Crystal & Case & Theory & Shortest Co–Ru interatomic distance [Å] & Shortest Co–Al interatomic distance [Å] & net Bader charge of the Co solute atom [e] & Extra boundary-normal displacement of the grains compared with the clean boundary (positive = expansion) [Å] & Magnetic moment of the Co solute [μ_B] \\
\hline
Co substituting for Al at the Σ3 (111)[1-10] symmetric tilt grain boundary in CsCl-type RuAl & 6.49 solute atoms per nm² & r2SCAN & 2.54 & 3.05 & 0.34 & -0.02 & 2.21 \\